Computed values

Mg on the Co site at the Σ11 (113)[1-10] symmetric tilt grain boundary in fluorite CoSi2, area per solute atom of 0.94 nm² by PBEsol (remark: not checked against measurements) -> segregation energy from its most stable form, off the lattice sites beside an empty Co site, in bulk CoSi2 (negative if bound) (most stable site) -2.34 eV
Ti substituting for Co at the coincidence interface of Si-terminated CoSi2(111) with β-Si3N4(0001), one solute atom per 0.49 nm², matched at 4:1 surface cells, rotated by 0°, Si3N4 strained by -1.2% and -1.2% by r2SCAN (remark: not checked against measurements; an idealized interface, with no sites tried inside the Si3N4; depends on the coverage, as the cell is narrow) -> segregation energy from its most stable form, off the lattice sites beside an empty Co site, in bulk CoSi2 (negative if bound) (most stable site) -0.56 eV
Mo on the Co site at the CSL interface between Si-terminated CoSi2(111) and Ru(0001), Co-site substitution 1.4 Å from the interfacial plane, one impurity atom per 0.86 nm², supercell of 7:13 surface unit cells, 5.2° in-plane rotation, 2% and 2% strain applied to Ru by r2SCAN (remark: not checked against measurements; an idealized interface, with no sites tried inside the Ru) -> segregation energy from its most stable form, off the lattice sites beside an empty Co site, in bulk CoSi2 (negative if bound) -1.18 eV